compound & symmetry & case & method & result \\
\hline
ZnBeSe2 & R3m & +2% uniaxial strain along [0001] & DFT (PBEsol) & strain energy per atom 2.834 meV atom⁻¹; tension-positive uniaxial stress 2.514 GPa \\
GaAlAs2 & P3m1 & +1.5% biaxial strain in the (0001) plane & r2SCAN meta-GGA & strain energy per atom 5.326 meV atom⁻¹; ⟨σ_∥⟩ (tension positive) 2.486 GPa \\
Bi3YO4Se2 & Amm2 & -1% biaxial strain in the (001) plane & PET-MAD-S 1.6 (machine-learned potential) & strain energy per atom 2.486 meV atom⁻¹; ⟨σ_∥⟩ (tension positive) -2.203 GPa \\
Pb2O3 & P2_1/c & +3% uniaxial strain along [100], other dimensions held & r2SCAN meta-GGA & strain energy per atom 5.897 meV atom⁻¹; tension-positive uniaxial stress 3.892 GPa \\
AlGaN2 & P4/nmm & -0.8% biaxial strain in the (001) plane & r2SCAN meta-GGA & strain energy per atom 1.818 meV atom⁻¹; ⟨σ_∥⟩ (tension positive) -3.781 GPa \\
GaAlSrB2O7 & R3 & -1.5% biaxial strain in the (0001) plane & r2SCAN meta-GGA & strain energy per atom 3.618 meV atom⁻¹; ⟨σ_∥⟩ (tension positive) -2.708 GPa \\
GeSi2 & Imma & -3% biaxial strain in the (001) plane, other dimensions held & Tersoff (force field) & strain energy per atom 25.76 meV atom⁻¹; ⟨σ_∥⟩ (tension positive) -7.025 GPa \\
Zn2MgO3 & I4/mmm & +2.25% biaxial strain in the (001) plane & WC & strain energy per atom 8.461 meV atom⁻¹; ⟨σ_∥⟩ (tension positive) 5.866 GPa \\
ilmenite-type NbLiO3 & R-3 & +1% biaxial strain in the (0001) plane, other dimensions held & PET-OMat-S (machine-learned potential) & strain energy per atom 2.023 meV atom⁻¹; ⟨σ_∥⟩ (tension positive) 2.775 GPa \\
Ag5Ni & Cmmm & +1.5% biaxial strain in the (001) plane, other dimensions held & EAM (force field) & strain energy per atom 5.267 meV atom⁻¹; ⟨σ_∥⟩ (tension positive) 3.339 GPa \\
HfCuLiBr6 & R3 & +2.25% shear strain between [1-100] and [0001] & PET-OMat-S+D3(BJ) (machine-learned potential) & strain energy per atom 0.254 meV atom⁻¹; shear stress 0.138 GPa \\
ZnBa2H6 & P-3m1 & +2.4% biaxial strain in the (0001) plane & PET-MAD-S 1.6+D3(BJ) (machine-learned potential) & strain energy per atom 5.299 meV atom⁻¹; ⟨σ_∥⟩ (tension positive) 2.590 GPa \\
CdPd7 & Fm-3m & +2.4% uniaxial strain along [110], other dimensions held & GFN1-xTB (tight binding) & strain energy per atom 4.389 meV atom⁻¹; tension-positive uniaxial stress 3.298 GPa \\
hexagonal Ga2S3 & - & +2% biaxial strain in the (11-20) plane, other dimensions held & DFT (PBEsol) & strain energy per atom 4.972 meV atom⁻¹; ⟨σ_∥⟩ (tension positive) 1.778 GPa \\
rhombohedral Sb2Te3 & R-3m & -0.8% uniaxial strain along [1-100] & MACE-MPA-0+D3(BJ) (machine-learned potential) & strain energy per atom 0.222 meV atom⁻¹; tension-positive uniaxial stress -0.284 GPa \\
TlAgSe & Pnma & -2.4% biaxial strain in the (010) plane, other dimensions held & PET-OMAD-S (machine-learned potential) & strain energy per atom 9.207 meV atom⁻¹; ⟨σ_∥⟩ (tension positive) -2.780 GPa \\
Hg2GeSiAs4 & I-4 & -1% uniaxial strain along [001] & SOGGA & strain energy per atom 0.383 meV atom⁻¹; tension-positive uniaxial stress -0.471 GPa \\
SiC & Imm2 & +1.6% biaxial strain in the (100) plane, other dimensions held & r2SCAN meta-GGA & strain energy per atom 9.490 meV atom⁻¹; ⟨σ_∥⟩ (tension positive) 8.495 GPa \\
MgTe & F-43m & -1.2% uniaxial strain along [110] & DFT (PBEsol) & strain energy per atom 0.581 meV atom⁻¹; tension-positive uniaxial stress -0.419 GPa \\
Rb2PdH6 & Fm-3m & +1.6% uniaxial strain along [110], other dimensions held & DFT (PBEsol) & strain energy per atom 0.324 meV atom⁻¹; tension-positive uniaxial stress 0.382 GPa \\
Ti3ZrSi4 & Cm & -1% uniaxial strain along [100] & MACE-MPA-0 (machine-learned potential) & strain energy per atom 0.688 meV atom⁻¹; tension-positive uniaxial stress -1.391 GPa \\
wurtzite GaN & P63mc & +3% shear strain between [0001] and [1-100] & BEEF-vdW & strain energy per atom 2.940 meV atom⁻¹; shear stress 2.641 GPa \\
Zn2SiO4-III & Pnma & +3% shear strain between [001] and [010] & rigid-ion Morse (force field) & strain energy per atom 1.287 meV atom⁻¹; shear stress 1.133 GPa \\
WC-type MoC & - & +2% biaxial strain in the (0001) plane & PET-OMAD-S (machine-learned potential) & strain energy per atom 15.71 meV atom⁻¹; ⟨σ_∥⟩ (tension positive) 12.08 GPa \\